Simulation summary

With DFT (r2SCAN), we obtain for La3Rh2Pd2Sn4 (Immm) a 5d-projected local density of states at the Fermi level per eV per lanthanum atom of 0.73, a 4f-projected local density of states at the Fermi level per eV per lanthanum atom of 0.068, a 4d-projected local density of states at the Fermi level per eV per rhodium atom of 0.40, a 4d-projected local density of states at the Fermi level per eV per palladium atom of 0.17, a 5s-projected local density of states at the Fermi level per eV per tin atom of 0.016 and a 5p-projected local density of states at the Fermi level per eV per tin atom of 0.37. With r2SCAN+U, we obtain for Ac2ZnFeO6 (C2/m) a 3d-projected local density of states at the Fermi level per eV per zinc atom of 0.058, a 3d-projected local density of states at the Fermi level per eV per iron atom of 0.21, a 6d-projected local density of states at the Fermi level per eV per actinium atom of 0.004, a 5f-projected local density of states at the Fermi level per eV per actinium atom of 0.004 and a 2p-projected local density of states at the Fermi level per eV per oxygen atom of 0.14. Calculations on VFeNi6 (P4/mmm) with DFT (r2SCAN) yield a 3d-projected local density of states at the Fermi level per eV per vanadium atom of 0.73, a 3d-projected local density of states at the Fermi level per eV per iron atom of 0.34 and a 3d-projected local density of states at the Fermi level per eV per nickel atom of 0.25. Calculations on TlAg2PtBr8 (P-1) with r2SCAN+rVV10 yield a 6s-projected local density of states at the Fermi level per eV per thallium atom of 0.72, a 6p-projected local density of states at the Fermi level per eV per thallium atom of 0.018, a 4d-projected local density of states at the Fermi level per eV per silver atom of 0.12, a 5d-projected local density of states at the Fermi level per eV per platinum atom of 0.11 and a 4p-projected local density of states at the Fermi level per eV per bromine atom of 0.21.